Simulation summary

With r2SCAN, we obtain for substitutional carbon on the oxygen site adjacent to substitutional carbon on the oxygen site (C_O–C_O) in o-hafnium(IV) oxide (Pca21) (charge -1, at a 4-fold site of O, C1 symmetry, local vibrational mode: the 2nd highest of 2, an asymmetric Hf-C-Hf stretch) (remark: its lab check passed, but had no case like this; may lie within the host's longitudinal optical band) a vibrational frequency in the harmonic approximation of 828 cm^-1, an ω_harm (both defect ¹²C → ¹³C) of 804 cm^-1 and an ω_harm (¹⁶O → ¹⁸O at a nearby O) of 825 cm^-1.

Calculations on the band of the symmetric Si-N stretch of N bonded to two C and Si (mixed with the symmetric N-C stretch of CH3 bonded to N; one mode per cell) at the reacting site after the step O-SiMe3* + SiH(NMe2)3 → O-SiH(NMe2)2* + SiMe3(NMe2) (earlier: SiMe3(NMe2) binds at O-H and loses NMe2 as HNMe2) on α-cristobalite SiO2(101) surface with 4.9 single silanol groups per nm² (1.6 nm² surface cell) with rev-vdW-DF2 (remark: such values missed their lab check in r2SCAN+rVV10; the product may have lower forms) yield a vibrational frequency in the harmonic approximation of 597 cm^-1.